formula & space group & case & theory & net atomic charge of I from Bader analysis, defect charge state +2 [e] \\
\hline
cubic ordered InAs$_{0.25}$P$_{0.75}$ & P$\bar{4}$3m & iodine-for-phosphorus substitution, atomically ordered alloy & r²SCAN+rVV10 & -0.47 \\